- bare TiN(100), reaction [C2H5S2]* + Ru(tmm)(CO)3 → [C2H5S2]Ru(tmm)(CO)2* + CO (Ru(tmm)(CO)3 = tricarbonyl(trimethylenemethane)ruthenium) at a full inhibitor layer of 1,2-ethanedithiol (bound by ethanedithiol → C2H5S2* + ½ H2; 3.4 per nm²), less one molecule per cell,, 1.78 nm² cell: r2SCAN+rVV10 (remark: not checked against measurements; other bonds change too; the reference layer relaxed to a lower form) E(adsorbed products) − E(separated reactants) -0.17 eV, ΔE$_{rxn}$ (separated reactants → separated products) 0.05 eV